GeSeS (Pc) by TM => effective mass of electrons 0.63 m0
Pb₄CdS₅ (lead cadmium sulfide) (I4, #79) by TM => effective mass of electrons 0.23 m0
MgCdHgS₃ (magnesium cadmium mercury sulfide) (Imm2, #44) by DFT-PBEsol => effective mass of electrons 0.13 m0
Hf₂ZrS₄Se₂ (C2, #5), sheet, 3-layer-thick film by DFT-r2SCAN (remark: doubtful) => effective mass of electrons 0.46 m0
SnZrO₃ (tin zirconium oxide) (R3̄, #148), sheet, 2-layer-thick film by r²SCAN+rVV10 => effective mass of electrons 1.79 m0
SnC₇ (tin carbide) (P4̄3m, #215) by DFT-HSE06 => effective mass of electrons 0.45 m0
TaOI₂ (C2/m, #12), sheet, 1-layer by HISS => effective mass of electrons 0.60 m0
ordered CsCl₀.₇₅Br₀.₂₅ (I4/mmm, #139) by HLE17 => effective mass of electrons 0.48 m0
ZrPtSSe₃ (Pm, #6), sheet, 1-layer by rVV10 => effective mass of electrons 0.41 m0
BaCaZnN₂ (barium calcium zinc nitride) (I4mm, #107) by DFT-PBEsol (remark: doubtful) => effective mass of electrons 0.72 m0
KTaO₃ (potassium tantalate) (Amm2, #38) by DFT-HSE06 => effective mass of electrons 0.40 m0 [lab value: KTaO3 (perovskite, Pm-3m): electron mass = 0.8 m_e (density-of-states, Seebeck coefficient)]
Sb₂S₃ (antimony trisulfide) (P1̄, #2), sheet, 2-layer-thick film by HSE06+D3 => effective mass of electrons 0.68 m0
Hf₃SiO₈ (Immm, #71) by DFT-r2SCAN => effective mass of electrons 0.88 m0
ZrSnS4 (C2/m), sheet, 1 layer by rVV10 => effective mass of electrons 0.76 m0
Tl₂CSe₂S (Cc, #9) by mBEEF => effective mass of electrons 1.77 m0
Ba₈SbAs₃H₄ (I4mm, #107) by mBEEF => effective mass of electrons 0.32 m0
Zn₁₂Sb₅As₃O₂₄ (P1, #1) by optB86b-vdW => effective mass of electrons 1.89 m0
CaCdC₄N₄S₄ (C2, #5) by HSEsol (remark: doubtful) => effective mass of electrons 1.64 m0
ordered K₀.₆Na₀.₄I (Immm, #71) by DFT-r2SCAN => effective mass of electrons 0.32 m0
Hf₃ZrN₄O₂ (Amm2, #38) by DFT-PBEsol (remark: doubtful: it relaxed to a cell whose proportions differ from the given one's by over 8%) => effective mass of electrons 0.31 m0
BSe (boron monoselenide) (R3m, #160) by r²SCAN+D3(BJ) => effective mass of electrons 0.36 m0
Mg4Zr3TiO12 (P-1) by DFT-PBEsol (remark: doubtful) => effective mass of electrons 1.22 m0
Ga₂S₃ (gallium(III) sulfide) (Cmc2₁, #36) by rVV10 => effective mass of electrons 0.17 m0
ordered Al₂Se₁.₅S₁.₅ (Cm, #8) by rVV10 (remark: doubtful) => effective mass of electrons 0.26 m0